Crystal & Space group & Theory & Remark & E$_{mix}$ (ref. CsSrF$_{3}$ and CsPbF$_{3}$, both Pm$\bar{3}$m) [meV/atom] \\
\hline
Cs$_{2}$F$_{6}$PbSr & Fm$\bar{3}$m & GGA-PBEsol & doubtful: the cell and its end members may not have kept one structure & 3.304 \\